NiBi2Te4, two-dimensional crystal by vdW-DF => work function φ 4.25 eV
Ge3S2Se4, two-dimensional crystal by GGA-PBE (remark: doubtful) => work function φ 5.82 eV
PdTaNbS6, sheet, +2% biaxial strain in its plane by PW91 => work function φ 5.56 eV
Ta2PdSe6, two-dimensional crystal, uniaxial strain of -1.6% in the sheet plane, transverse to the shortest primitive vector by GGA-PBEsol => work function φ 5.13 eV